transition-state theory on r2SCAN+rVV10 gives an individual Cu adatom on Cu(111) with a 25% monolayer coverage of S (remark: not checked against measurements; the added element's arrangement is assumed) a surface-diffusion hop rate per path, lowest-barrier direction, 25 °C of 31000 s⁻¹, a surface-diffusion hop rate per path, lowest-barrier direction, 100 °C of 1.5e+06 s⁻¹, a surface-diffusion hop rate per path, lowest-barrier direction, 250 °C of 1.2e+08 s⁻¹ and a surface-diffusion hop rate per path, lowest-barrier direction, 400 °C of 1.4e+09 s⁻¹.
transition-state theory on PBEsol predicts that a lone Cu adatom on two epitaxial Rh monolayers strained to the in-plane lattice of the underlying Ru(0001) (remark: not checked against measurements; the added element's arrangement is assumed) has a surface-diffusion hop rate per path, lowest-barrier direction, 25 °C of 2.2e+10 s⁻¹ and a surface-diffusion hop rate per path, lowest-barrier direction, 100 °C of 5.5e+10 s⁻¹.